Calculated properties

(0001) face of beta-Si₃N₄ carrying 6.0 NH₂ sites and 6.0 NH sites per nm², band of the bend of NH bonded to two Si (the lower in wavenumber of 2 such; one mode per cell) at the reacting site before the step N-H* + SiMe2(NMe2)2 → N-SiMe(NMe2)2* + CH4, 1.5 nm² surface cell; rev-vdW-DF2 (remark: not checked against measurements; less sure, as it couples to atoms that were held); infrared intensity (per cell, field normal to the surface): 0.1 km/mol
Q³ α-cristobalite SiO₂(101) surface (4.9 SiOH nm⁻²), band of the skeletal bend at CH bonded to two C and Ru (mixed with the antisymmetric Ru-C stretch of CH bonded to two C and Ru; the lower in wavenumber of 2 such; 2 modes per cell) at the reacting site after the step O-H* + RuCp2 → O-Ru(C5H5)* + CpH, 1.6 nm² surface cell; DFT-PBEsol (remark: not checked against measurements; the product may have lower forms; rough, from few k-points); infrared intensity (per cell, summed over both in-plane directions): 1.1 km/mol
Si(100)-(2×1), with one H on each dimer atom, band of the bend of SiH bonded to three Si (2 modes per cell) at the reacting site before the step Si-H* + HfCl4 → Si-Cl* + HfHCl3, 1.2 nm² cell; r2SCAN+rVV10 (remark: not checked against measurements; this method's intensities are noisy on Si and Ge, and weak ones by twofold or more); infrared intensity (per cell, field normal to the surface): 0.9 km/mol
fluorinated monoclinic HfO2(-111), with 18.3 F per nm², band of the Hf-F stretch of F bonded to Hf (6 modes per cell), 1.3 nm² cell; DFT-PBEsol (remark: not checked against measurements); infrared intensity (per cell, field normal to the surface): 200 km/mol
hydroxylated α-Al2O3(0001), with 15.3 bridging OH per nm², band of the bend of OH bonded to two Al (the highest in wavenumber of 3 such; 5 modes per cell) at the reacting site before the step O-H* + MoF6 → O-MoF5* + HF, 1.4 nm² cell; DFT-PBEsol (remark: not checked against measurements); infrared intensity (per cell, field normal to the surface): 32 km/mol
bare AlN(10-10), band of the rock of CH3 bonded to Al and Si (mixed with the rock of CH3 bonded to Si; skeletal bend at Al bonded to four N; one mode per cell) at the reacting site after the step SiMe3(NMe2) → SiMe3* + NMe2*, 0.9 nm² surface cell; rev-vdW-DF2 (remark: not checked against measurements; the product may have lower forms); infrared intensity (per cell, field normal to the surface): 0.0 km/mol
a-InGaZnO₄ (6.9 OH/nm²), band of the O-H stretch of weakly hydrogen-bonded OH bonded to Ga (one mode per cell), 1.2 nm² surface cell; rev-vdW-DF2 (remark: not checked against measurements; one small patch, and a learned potential made the glass); infrared intensity (per cell, field normal to the surface): 5.9 km/mol
hydroxylated hexagonal La2O3(0001), with 10.0 OH per nm², band of the bend of OH bonded to three La (mixed with the skeletal bend at OH bonded to three La; antisymmetric La-O stretch of OH bonded to three La; the 6th highest in wavenumber of 6 such; 10 modes per cell), 1.2 nm² cell; rev-vdW-DF2 (remark: not checked against measurements; one of several forms of this termination; less sure, as it couples to atoms that were held); infrared intensity (per cell, field normal to the surface): 46 km/mol